First-principles data

At the HSE06 ΔSCF on r2SCAN geometries level, an In atom (neighbours O at 2.02, 2.08, 2.12, 2.20 and 2.24 Å; nearest metal In at 3.22 Å; 2.21 Å from the defect) at an O vacancy (charge +2; the missing O was bonded to 3 In; nearest metals In at 2.2 Å, In at 2.4 Å, In at 2.6 Å, In at 3.2 Å and In at 3.6 Å) in amorphous In2O3 (remark: not checked against measurements; a learned potential made the glass; without the cell's charged background, about 0.2 eV higher per unit of positive charge) shows a core-level In 3d binding-energy shift (relative to its element's mean in the defect-free film) of 0.20 eV. At the HSE06 ΔSCF on r2SCAN geometries level, an In atom (neighbours O at 2.04, 2.05, 2.10, 2.21 and 2.30 Å; nearest metal In at 3.06 Å; 2.0 Å from the defect) at an O vacancy (charge +2; the missing O was bonded to 4 In; nearest metals In at 2.0 Å, In at 2.3 Å, In at 2.4 Å, In at 2.4 Å and Ga at 3.3 Å) in amorphous In-Ga-Zn oxide (In:Ga:Zn = 3:1:2) (remark: not checked against measurements; a learned potential made the glass; includes a lasting rearrangement of the glass; without the cell's charged background, about 0.2 eV higher per unit of positive charge) shows a core-level In 3d binding-energy shift (relative to its element's mean in the defect-free film) of 0.42 eV. At the HSE06 ΔSCF on r2SCAN geometries level, an In atom (with a share of the trapped electrons; neighbours O at 2.07, 2.08, 2.11 and 2.19 Å; nearest metal In at 3.15 Å; 3.18 Å from the defect) at interstitial H (charge -1; as a hydroxyl; nearest metals In at 2.4 Å, In at 2.7 Å, In at 2.7 Å, In at 2.8 Å and In at 3.0 Å) in amorphous In-Ga-O with In:Ga = 1:2 (remark: not checked against measurements; a learned potential made the glass; it may ionize in a larger cell; metals trap two of the electrons, and in HSE06 such forms are almost never as stable as charge +1; includes a lasting rearrangement of the glass; without the cell's charged background, about 0.2 eV higher per unit of positive charge) shows a core-level In 3d binding-energy shift (relative to its element's mean in the defect-free film) of -0.27 eV. At the HSE06 ΔSCF on r2SCAN geometries level, an In atom (with a share of the trapped electrons; neighbours O at 2.10, 2.31 and 2.43 Å; nearest metal Zn at 2.64 Å; 2.85 Å from the defect) at interstitial H (charge -1; as a hydroxyl; nearest metals Ga at 2.3 Å, Ga at 2.5 Å, Zn at 2.8 Å, In at 2.9 Å and In at 3.0 Å) in InGaZnO4 with an amorphous structure (remark: not checked against measurements; a learned potential made the glass; it may ionize in a larger cell; metals trap two of the electrons, and in HSE06 such forms are almost never as stable as charge +1; includes a lasting rearrangement of the glass; without the cell's charged background, about 0.2 eV higher per unit of positive charge) shows a core-level In 3d binding-energy shift (relative to its element's mean in the defect-free film) of -0.51 eV.